Calculated properties

formula & space group & system & theory & remark & average DOS within approximately ±0.2 eV of the Fermi level [states/eV per atom] \\
\hline
Pt$_2$Au$_2$CdGe & P$\bar{6}$m2 & at p = 4.5 GPa & GGA-PBE & - & 0.390 \\
InAlAsSb & R3m & - & r²SCAN & doubtful & 0.018 \\